SiO₂(101) surface (α-cristobalite) bearing 4.9 OH/nm² as single silanols, reaction O-GaEt2* + H2O → O-GaEt(OH)* + C2H6 (co-reactant's ligand exchange; following O-H* + GaEt3 → O-GaEt2* + C2H6; the grafted Ga is bonded to one O and one OH of the surface), slab model with a 1.63 nm² lateral cell by transition-state theory on r2SCAN+rVV10 (remark: this method missed its lab check on barriers) => log10 of the rate of crossing the barrier in s⁻¹ (from the gas at 1 Torr, per free site, 200 °C) -0.3, log10 of the rate of crossing the barrier in s⁻¹ (from the gas at 1 Torr, per free site, 300 °C) 0.0, log10 of the rate of crossing the barrier in s⁻¹ (from the gas at 1 Torr, per free site, 400 °C) 0.2, log10 of the rate constant of crossing the barrier in s⁻¹ (from the adsorbed state, 100 °C) -1.6, log10 of the rate constant of crossing the barrier in s⁻¹ (from the adsorbed state, 200 °C) 1.2, log10 of the rate constant of crossing the barrier in s⁻¹ (from the adsorbed state, 300 °C) 3.0
otherwise Cl-covered Si(001)-2×1, reaction GeH4(g) → GeH3* + H* (dissociative adsorption) at the two atoms of one dimer (bare Si and bare Si), 2.36 nm² cell by transition-state theory on HSE06-D3(BJ)//r2SCAN+rVV10 (remark: r2SCAN+rVV10 missed its lab check on barriers) => log10 of the rate of crossing the barrier in s⁻¹ (from the gas at 1 Torr, per free site, 1000 °C) 4.5, log10 of the rate constant of crossing the barrier in s⁻¹ (from the adsorbed state, 400 °C) 10.4, log10 of the rate constant of crossing the barrier in s⁻¹ (from the adsorbed state, 600 °C) 10.9, log10 of the rate constant of crossing the barrier in s⁻¹ (from the adsorbed state, 800 °C) 11.2, log10 of the rate constant of crossing the barrier in s⁻¹ (from the adsorbed state, 1000 °C) 11.4
Cl-terminated Si(001)-(2×1), reaction AsH3(g) + Cl* → AsH2* + HCl(g) (exchange with a surface group; the two bonds swap partners) at a surface Ge atom next to Ge, slab model with a 2.36 nm² lateral cell by transition-state theory on RPBE//r2SCAN+rVV10 (remark: not checked against measurements) => log10 of the rate of crossing the barrier in s⁻¹ (from the gas at 1 Torr, per free site, 400 °C) -10.4, log10 of the rate of crossing the barrier in s⁻¹ (from the gas at 1 Torr, per free site, 600 °C) -7.4, log10 of the rate of crossing the barrier in s⁻¹ (from the gas at 1 Torr, per free site, 800 °C) -5.5, log10 of the rate of crossing the barrier in s⁻¹ (from the gas at 1 Torr, per free site, 1000 °C) -4.2